Simulation summary

r2SCAN+rVV10 run on a shorted capacitor of polar (Pca21) Hf0.5Zr0.5O2 (111) between Ru(0001) electrodes, 6 cation planes thick, ordered alloy, hcp Ru strained to fit the film, abrupt single-domain model, polarization counted from cubic fluorite, with 1/2 O removed for each outermost cation at its top interface, polarized toward the top interface, at the interface that the polarization points away from (remark: not checked against measurements) finished: area-normalised count of contacts from film oxygen to electrode ruthenium = 11.0 per nm², minimum distance between O in the film and Ru in the electrode = 1.98 Å, average O(film)–Ru(electrode) contact distance = 2.19 Å, area-normalised count of contacts from film zirconium to electrode ruthenium = 17.7 per nm², minimum distance between Zr in the film and Ru in the electrode = 2.93 Å, average Zr(film)–Ru(electrode) contact distance = 3.42 Å